* cesium niobium nickel selenide (CsNbNiSe3) (P21/m, monoclinic): HSE06 hybrid DFT calculated band gap 0.00 eV
* barium yttrium telluride (Ba5YTe6) (C2/m, monoclinic): r²SCAN+rVV10 density of states at the Fermi level 0.26 per eV per atom
* Ca2Pd5Zn12 (R-3m): r2SCAN meta-GGA reflectance at 450 nm 62 %, reflectance at 550 nm 73 %, reflectance at 633 nm 75 %, reflectance at 650 nm 75 %
* Sn2SCl2 (P21/m, monoclinic): r²SCAN+rVV10 effective mass of holes at 14° to the ab-plane normal 1.8 m0, b-axis hole effective mass 3.9 m0, hole effective mass at 14° from the a axis 8.2 m0
* C9H13NO3 (P-1): r²SCAN+rVV10 Vzz(N) -7.24 ×10²¹ V/m², quadrupole asymmetry parameter for nitrogen 0.16, magnitude of CQ(N) 3.58 MHz, highest-frequency N NQR line 2.83 MHz
* Cd(H2PO2)2 (C2/c, monoclinic): r²SCAN+rVV10 4d orbital population per Cd atom (occupied states) 9.9, band center ε_4d − E_VBM of occupied Cd states -5.58 eV, 1s orbital population per H atom (occupied states) 1.1, band center ε_1s − E_VBM of occupied H states -3.93 eV, 3p orbital population per P atom (occupied states) 1.9, band center ε_3p − E_VBM of occupied P states -4.90 eV
* Ag2AlBO4 (I-4, tetragonal): r²SCAN shifted to the HSE06 gap ordinary refractive index at 589 nm 2.01, refractive index along the c axis at 589 nm 1.99
* chromium zinc gallium carbide (Cr4ZnGaC2) (P-6m2, hexagonal): r2SCAN meta-GGA ε1 at 633 nm -1.6, optical dielectric constant (imaginary part, 633 nm) 20
* silver cadmium oxide (Ag2CdO4) (I41/a, tetragonal): r2SCAN meta-GGA electron band mass 2.10 m0
* C6H5N3OS (P21, monoclinic): r²SCAN+rVV10 energy above hull (E_hull) 270 meV atom⁻¹, cohesive energy (E_coh) 4.95 eV atom⁻¹, theoretical density 1.73 g/cm³
* Ca2Cr(PO4)2·2H2O (P-1, triclinic): r²SCAN+U Curie temperature 1.1 K, T_MFA 4.5 K, Weiss temperature 4.5 K, spin-wave bandwidth 1.2 meV, stiffness constant D in the magnon dispersion E = Dq² 0.47 meV Å², exchange stiffness parameter 0.00 pJ/m
* Mg-Ni-In compound MgNi9In2 (R-3m, rhombohedral): r2SCAN meta-GGA calculated band gap 0.00 eV
* Hf2PdGa (Amm2): r2SCAN meta-GGA reflectance at 450 nm 42 %, reflectance at 550 nm 52 %, reflectance at 633 nm 52 %, reflectance at 650 nm 52 %
* ytterbium palladium fluoride (YbPdF4) (I4/mcm, tetragonal): r2SCAN meta-GGA unsigned on-site spin magnetic moment (Yb, w/ SOC) 0.71 Bohr magnetons, unsigned on-site spin magnetic moment (Pd, w/ SOC) 0.91 Bohr magnetons
* potassium magnesium zinc bromide (KMgZnBr5) (C2/c, monoclinic): r²SCAN+rVV10 hole effective mass at 9° from [101] 1.1 m0, b-axis hole effective mass 4.7 m0, hole effective mass at 13° from [10−1] 8.0 m0
* barium iridium silicide (BaIr2Si2) (Fddd, orthorhombic): r2SCAN meta-GGA N_5d(EF) of Ba in states/(eV·Ba atom) 0.40, N_5d(EF) of Ir in states/(eV·Ir atom) 0.68, N_3p(EF) of Si in states/(eV·Si atom) 0.26
* Hf-V-Co compound HfVCo (Imma, orthorhombic): r2SCAN meta-GGA N_5d(EF) of Hf in states/(eV·Hf atom) 0.49, N_3d(EF) of V in states/(eV·V atom) 0.88, N_3d(EF) of Co in states/(eV·Co atom) 0.58
* GdIr4B4 (P42/n): r2SCAN meta-GGA Fermi-level density of states g(EF) in the presence of SOC 0.23 per eV per atom
* zirconium gallium silicide (Zr5GaSi3) (P63/mcm, hexagonal): r2SCAN meta-GGA mean imaginary part of the interband dielectric function from 800 to 2500 nm 28
* cadmium platinum oxide (CdPt3O6) (Cmmm, orthorhombic): r2SCAN meta-GGA electron mass parallel to the c-axis 1.9 m0, me* along a 3.6 m0, conduction-band effective mass along b 4.1 m0
* Mo-Rh-Cu compound MoRh2Cu (I4/mmm, tetragonal): r2SCAN meta-GGA mean imaginary part of the interband dielectric function from 800 to 2500 nm 42
* Ag3Ga5 (Pmm2): r2SCAN meta-GGA density of states at the Fermi level 0.31 per eV per atom
* zirconium niobium boride (ZrNbB3) (Cmcm, orthorhombic): r2SCAN meta-GGA ρλ product along the least favorable axis 25.4 ×10⁻¹⁶ Ω m²
* Cs3Cm(PO4)2 (P-3m1, trigonal): r2SCAN meta-GGA maximum local spin magnetic moment μ_spin within a sphere 6.42 Bohr magnetons
* Rb3Sc3TiSe8 (R-3m): r²SCAN+rVV10 me* in the ab plane 1.3 m0, electron mass parallel to the c-axis 4.2 m0
* Y6MgSn2S14 (P3): r2SCAN meta-GGA hydrostatic pressure coefficient of the energy gap 17.5 meV/GPa, calculated volume deformation potential of the band gap aV -1.12 eV, calculated direct band gap deformation potential ∂Eg,dir/∂ln V -1.13 eV, bulk modulus of elasticity 63.8 GPa
* Sr-Rh-Cu compound SrRhCu3 (Cmcm, orthorhombic): r2SCAN meta-GGA maximum local spin magnetic moment μ_spin within a sphere 0.43 Bohr magnetons
* ordered AgTe0.5Se0.25S1.25 (Amm2, orthorhombic): r²SCAN+rVV10 Vzz(Te) -38.8 ×10²¹ V/m², quadrupole asymmetry parameter for tellurium 0.74, Vzz(Se) 18.8 ×10²¹ V/m², quadrupole asymmetry parameter for selenium 0.24
* AcAg2BSe4 (I222, orthorhombic): r2SCAN meta-GGA formation energy from the elements -0.86 eV atom⁻¹
* gallium tin chloride (Ga2SnCl8) (C2/m, monoclinic): r²SCAN+rVV10 volume 27.6 Å³/atom
* Zr4AlC2P (P-6m2): r2SCAN meta-GGA interband ε2 at 3 eV 14, interband ε2 at 5 eV 9.0
* strontium rhodium oxide (Sr3Rh2O9) (R-3c, rhombohedral): HSE06 hybrid DFT calculated minimum direct band gap 2.10 eV